crystal; symmetry; method; mean atomic volume [Å3/atom]
Ti3Sc4O12; P-1; r2SCAN meta-GGA; 10.7
W8NiBa7O32; P1; B3LYP; 17.4